Simulation summary

crystal, symmetry, functional, remark, onset of direct absorption at 1 per μm [eV], calculated onset above band gap [eV], onset of direct absorption at 10 per μm [eV], direct absorption at 589 nm [per μm], efficiency of an ideal solar cell 0.5 μm thick by direct absorption [%]
Sn2BaF6, C2/c, r²SCAN shifted to the HSE06 gap, -, 5.05, 0.14, 5.15, 0.00, 0.0
TiCr3Li3O8, R-3m, r²SCAN+U shifted to the HSE06 gap, -, 4.30, 0.28, 4.65, 0.00, 0.0
FrTl3Br4, Cmmm, r²SCAN shifted to the HSE06 gap+SOC, -, 3.07, 0.08, 3.72, 0.00, 3.7
BiPrK2S4, P2/m, r²SCAN+rVV10 shifted to the HSE06 gap, 4f levels left out, 3.06, 0.26, 3.63, 0.00, 3.9
C20H18N4O12S2, P-1, r²SCAN+rVV10 shifted to the HSE06 gap, -, 3.94, 0.47, 3.98, 0.00, 0.2
Bi2GeO5, Pnma, r²SCAN shifted to the HSE06 gap+SOC, -, 3.93, 0.68, 4.16, 0.00, 0.1
SrP3N6H, P21/c, r²SCAN shifted to the HSE06 gap, -, 5.95, 0.08, 6.36, 0.00, 0.0
C5H9N2O8Yb, C2221, r²SCAN+rVV10 shifted to the HSE06 gap, -, 4.84, 0.02, 9.17, 0.00, 0.0
La5O4(TeO3)2Br3, C2/m, r²SCAN shifted to the HSE06 gap, -, 4.74, 0.02, 4.77, 0.00, 0.0
NbCrO4, P2/c, r²SCAN+U shifted to the HSE06 gap, -, 3.73, 0.23, 4.28, 0.00, 0.4
GaLa2SbO7, Imma, r²SCAN shifted to the HSE06 gap, -, 4.21, 0.27, 5.23, 0.00, 0.0
C7H7ClN2, Cc, r²SCAN+rVV10 shifted to the HSE06 gap, -, 4.53, 0.17, 4.57, 0.00, 0.0
Ta2BaTl2O7, I4/mmm, r²SCAN shifted to the HSE06 gap, -, 4.28, 1.28, 4.32, 0.00, 0.0
C20H22F4I2N4O2, P-1, r²SCAN+rVV10 shifted to the HSE06 gap, -, 4.35, 0.22, 4.71, 0.00, 0.0
C7H5N3O2, P-1, r²SCAN+rVV10 shifted to the HSE06 gap, -, 3.52, 0.07, 3.69, 0.00, 1.2
Na3Sr(CO3)(PO4), P21, r²SCAN shifted to the HSE06 gap, -, 7.45, 1.19, 7.83, 0.00, 0.0